| Formula | Case | Theory | Remark | Result |
|---|---|---|---|---|
| polar orthorhombic (space group No. 29) Hf<sub>0.5</sub>Zr<sub>0.5</sub>O<sub>2</sub> co-substituted with Gd (6.25% of cation sites) and Ti (3.12% of cation sites) plus compensating O-site vacancies (1.56% of O sites) | stress-free, one Zr<sub>15</sub>Hf<sub>14</sub>Gd<sub>2</sub>TiO<sub>63</sub> SQS, homogeneous ferroelectric reversal, oxygen shifting across the cation planes via the Pbcm phase | r2SCAN | not checked against measurements | switching barrier E<sub>b</sub> 146.2 meV per formula unit; energy difference between the reversed and initial states at fixed dopant positions 9.8 meV per formula unit; spontaneous polarisation along c, taken as half the switched charge 68.7 μC/cm² |
| oxygen-deficient, yttrium-doped ZrO<sub>2</sub> in the polar Pca21 structure (compensating vacancies on 1.56% of O sites, dopants on 6.25% of cation sites and filling adjacent cation layers one by one along the c axis) | no applied stress, Zr<sub>30</sub>Y<sub>2</sub>O<sub>63</sub> supercell, polarity inversion in 32 f.u. via the lowest-energy unconstrained route found | r2SCAN | not checked against measurements | switching barrier E<sub>b</sub> 16.2 meV per formula unit |
| wurtzite Al<sub>0.67</sub>Sc<sub>0.33</sub>N with 2.08% In on the cation sublattice | 0 GPa, one Al<sub>31</sub>Sc<sub>16</sub>InN<sub>48</sub> quasirandom supercell, spatially uniform +P to −P switching through P6_3/mmc | r2SCAN | not checked against measurements | switching barrier E<sub>b</sub> 95.1 meV per formula unit; energy difference between the reversed and initial states at fixed dopant positions 5.2 meV per formula unit; spontaneous polarisation along c, taken as half the switched charge 111.5 μC/cm² |
| wurtzite Al<sub>0.67</sub>Sc<sub>0.33</sub>N with substitutional Ca on 6.25% of cations, charge-compensated by N vacancies on 2.08% of the N sublattice | 0 GPa, one Al<sub>29</sub>Sc<sub>16</sub>Ca<sub>3</sub>N<sub>47</sub> quasirandom supercell, spatially uniform +P to −P switching through P6_3/mmc | HSE06 on r2SCAN+rVV10 geometries | not checked against measurements | switching barrier E<sub>b</sub> 70.8 meV per formula unit |
| oxygen-deficient, strontium-doped ZrO<sub>2</sub> in the polar Pca21 structure (compensating vacancies on 3.12% of O sites, dopants on 6.25% of cation sites and filling adjacent cation layers one by one along the c axis) | no applied stress, Zr<sub>30</sub>Sr<sub>2</sub>O<sub>62</sub> supercell, polarity inversion in 32 f.u. via the lowest-energy unconstrained route found | LDA | not checked against measurements | switching barrier E<sub>b</sub> 53.4 meV per formula unit |
| polar orthorhombic (space group No. 29) ZrO<sub>2</sub> co-substituted with Y (3.12% of cation sites) and Ga (3.12% of cation sites) plus compensating O-site vacancies (1.56% of O sites) | fully relaxed, one Zr<sub>30</sub>YGaO<sub>63</sub> SQS, uniform switching through the tetragonal P4_2/nmc structure | HSE06 on r2SCAN+rVV10 geometries | not checked against measurements | switching barrier E<sub>b</sub> 23.9 meV per formula unit |
| polar o-ZrO<sub>2</sub> co-doped with cation-site Nb (3.12%) and anion-site N (1.56%) | stress-free, one Zr<sub>31</sub>NbO<sub>63</sub>N SQS, homogeneous ferroelectric reversal, oxygen shifting across the cation planes via the Pbcm phase | LDA | not checked against measurements | switching barrier E<sub>b</sub> 128.6 meV per formula unit; energy difference between the reversed and initial states at fixed dopant positions 3.3 meV per formula unit; spontaneous polarisation along c, taken as half the switched charge 65.9 μC/cm² |
| HfO<sub>2</sub>, polar orthorhombic phase (Pca21) | (111) film, ε<sub>biax</sub> = +2%, homogeneous ferroelectric switching, oxygen-crossing path, Pbcm intermediate structure | r2SCAN | not checked against measurements | switching barrier E<sub>b</sub> 197.7 meV per formula unit; spontaneous polarisation along c, taken as half the switched charge 73.1 μC/cm² |
| cation-codoped polar orthorhombic HfO<sub>2</sub> containing Al (6.25% of cation sites) and Ta (6.25% of cation sites) | at zero stress, one Hf<sub>28</sub>Al<sub>2</sub>Ta<sub>2</sub>O<sub>64</sub> SQS realization, spatially uniform switching, roles of polar and spacer layers exchanged | r2SCAN+rVV10 | not checked against measurements | switching barrier E<sub>b</sub> 49.8 meV per formula unit; energy difference between the reversed and initial states at fixed dopant positions 9.6 meV per formula unit; spontaneous polarisation along c, taken as half the switched charge 49.1 μC/cm² |
| Ba-substituted polar orthorhombic HfO<sub>2</sub> with Ba on 3.12% of cation sites and 1.56% of the O sites vacant to compensate it | film orientation (001), biaxial strain -3%, one Hf<sub>31</sub>BaO<sub>63</sub> SQS, switching path: uniform, polar ↔ spacer layer swap | LDA | not checked against measurements | switching barrier E<sub>b</sub> 97.5 meV per formula unit; energy difference between the reversed and initial states at fixed dopant positions 43.9 meV per formula unit; spontaneous polarisation along c, taken as half the switched charge 60.6 μC/cm² |
| Pca2_1 Hf<sub>0.5</sub>Zr<sub>0.5</sub>O<sub>2</sub>:Ge with 6.25% Ge on the cation sublattice and 3.12% uncompensated O vacancies on the O sublattice | at zero stress, one Hf<sub>15</sub>Zr<sub>15</sub>Ge<sub>2</sub>O<sub>62</sub> SQS realization, spatially uniform switching, roles of polar and spacer layers exchanged | r2SCAN+rVV10 | not checked against measurements | switching barrier E<sub>b</sub> 61.7 meV per formula unit; energy difference between the reversed and initial states at fixed dopant positions 36.6 meV per formula unit; spontaneous polarisation along c, taken as half the switched charge 43.5 μC/cm² |
| wurtzite GaN with Zn on 2.08% of the cation sites and O on 2.08% of the anion sites | stress-free, one quasi-random Ga47ZnN47O cell, uniform polarization reversal through the layered hexagonal structure | HSE06 on r2SCAN+rVV10 geometries | not checked against measurements | switching barrier E<sub>b</sub> 476.6 meV per formula unit |
| Na/Al co-substituted wurtzite ZnO with cation-site fractions of 16.7% Na and 16.7% Al | 0 GPa, one Zn<sub>32</sub>Na<sub>8</sub>Al<sub>8</sub>O<sub>48</sub> quasirandom supercell, spatially uniform +P to −P switching through P6_3/mmc | HSE06 on r2SCAN+rVV10 geometries | not checked against measurements | switching barrier E<sub>b</sub> 89.5 meV per formula unit |
| Ca/Zr co-substituted wurtzite AlN with cation-site fractions of 25% Ca and 25% Zr | 0 GPa, one Al<sub>24</sub>Ca<sub>12</sub>Zr<sub>12</sub>N<sub>48</sub> quasirandom supercell, spatially uniform +P to −P switching through P6_3/mmc | HSE06 on r2SCAN+rVV10 geometries | not checked against measurements | switching barrier E<sub>b</sub> 108.4 meV per formula unit |
| polar orthorhombic (Pca21) ZrO2 with La on 6.25% of the cation sites, Ge on 3.12% of the cation sites and compensating vacancies on 1.56% of the O sites | stress-free, one quasi-random Zr29La2GeO63 cell, lowest unconstrained path found for polarization reversal in 32 formula units | r2SCAN | not checked against measurements; its saddle is one of uniform reversal | switching barrier E<sub>b</sub> 20.4 meV per formula unit |
| polar orthorhombic (Pca21) HfO2 with V on 6.25% of the cation sites and N on 3.12% of the anion sites | stress-free, one quasi-random Hf30V2O62N2 cell, uniform polarization reversal with the polar and spacer layers swapping roles | HSE06 on r2SCAN+rVV10 geometries | not checked against measurements; may be too low, as this method's own top may lie elsewhere | switching barrier E<sub>b</sub> 29.1 meV per formula unit |